| Formula | Case | Method | Remark | Result |
|---|---|---|---|---|
| GaAlAs₂:O (P-4m2, 6.25% of As sites, [O] = 1.4×10²¹ cm⁻³) | ordered alloy, periodic array of neutral dopants, at the undoped r2SCAN lattice, site symmetry mm2, no spin-orbit coupling | DFT-r2SCAN | not checked against measurements; another form is close in energy, and other methods may prefer it; the conduction band edge is ill-defined | shift on doping of the lowest level into which the conduction band edge splits (majority spin) -1.018 eV; spectral weight of the lowest level into which the conduction band edge splits (majority spin) 22 %; shift on doping of the second-lowest level into which the conduction band edge splits (majority spin) -0.151 eV; spectral weight of the second-lowest level into which the conduction band edge splits (majority spin) 31 %; shift on doping of the third-lowest level into which the conduction band edge splits (majority spin) 0.465 eV; spectral weight of the third-lowest level into which the conduction band edge splits (majority spin) 16 % |
| GaN(0001), with three Cl for every four top Ga atoms | reaction Ga* + Cl* + HI(g) → GaI* + HCl(g) at a top Ga atom (originally bonded to 3 N and 2 Cl), 1.05 nm² cell | HSE06-D3(BJ)//r2SCAN+rVV10 | not checked against measurements; the polar slab has an unscreened field | reaction energy of the ligand's uptake -0.38 eV |
| the gas-phase abstraction RuCl2(CO)3 + CH3 → RuCl(CO)3 + CH3Cl | - | transition-state theory with Eckart tunneling on PW6B95-D3(BJ)//ωB97X-D3(BJ) (ωB97X-V for some structures) | not checked against measurements | log10 of the rate constant in cm³ molecule⁻¹ s⁻¹ (100 °C, high-pressure limit) -15.2; log10 of the rate constant in cm³ molecule⁻¹ s⁻¹ (200 °C, high-pressure limit) -14.8; log10 of the rate constant in cm³ molecule⁻¹ s⁻¹ (300 °C, high-pressure limit) -14.5; log10 of the rate constant in cm³ molecule⁻¹ s⁻¹ (400 °C, high-pressure limit) -14.3 |
| adsorbate-free W(110) | Cl atom (bonded to Ti, and to W of the surface; one of 4 alike) of intact adsorbed TiCl4, surface coverage 0.88 nm⁻² | RPBE ΔSCF on r2SCAN+rVV10 geometries | not checked against measurements; at best metastable, as a reacted form is lower | core-level Cl 2p3/2 binding-energy shift (relative to Cl bonded to Ti in gaseous TiCl4, after adding the adsorbate-free surface's work function) -2.41 eV |